First-principles data

Sr2Hf7O16 [R-3] by r2SCAN, quasi-harmonic to first order => thermal expansion coefficient along the c axis at 300 K calculated with r2SCAN 6.7 ppm/°C